DFT results

Formula, Space group, System, Method, Result
ZrMgLi2SeS3, "Pm, No. 6", -, DFT-r2SCAN, calculated band-gap energy 1.04 eV
KrF2, "I4/mmm, No. 139", at a pressure of 4 GPa, r2SCAN+D4, calculated lowest direct bandgap 3.558 eV
GaInMgTe4, "I-4, No. 82", -, MACE-MPA-0 (machine-learned potential), lowest zone-centre optic mode frequency (negative when imaginary) 53.53 cm⁻¹
Ge2Sn3ZnO6, P4mm, at 2 GPa, rVV10, effective mass of electrons 0.38 m₀